Simulation summary

| formula | symmetry | theory | relative total energy (C2 phase taken as zero) [meV/atom] |
|---|---|---|---|
| SiO₂ | P1 | non-SCC DFTB (tight binding) | 0.00 |